Computed values

Ge at the Σ9 symmetric tilt boundary with GB plane (114) and tilt axis [1-10] in bcc Mo, Mo substitutional site, 2.1 Å off the boundary plane, 1 solute/0.84 nm²
functional: r2SCAN meta-GGA
remark: this method missed its lab check
solute segregation energy, referenced to a substitutional site in bulk Mo (negative values favour segregation): -0.33 eV